Computed values

SevenNet-l3i5+D3(BJ) (machine-learned potential) run on Zr₂N₂O (space group I4/mmm) finished: E_form = -2.05 eV/atom
DFT (LDA) run on NbTe4 (space group P4/mcc) (remark: doubtful: it includes the strain energy of another functional's geometry) finished: E_form = -0.32 eV/atom